Calculated properties

Calculations on scandium and vanadium co-doped ZrO2, monoclinic P21/c polymorph, 9.38% and 9.38% of cation sites respectively (no applied stress, one SQS realization with cell contents Zr26Sc3V3O64) with r²SCAN+rVV10 (remark: not checked against measurements) yield a computed band gap (counting any defect levels) of 2.31 eV. Calculations on the noncentrosymmetric orthorhombic Pca2₁ polymorph of Hf0.5Zr0.5O2 ((001) film, -1% biaxial strain, one Hf16Zr16O64 SQS) with LDA (remark: not checked against measurements) yield a computed band gap of 4.06 eV.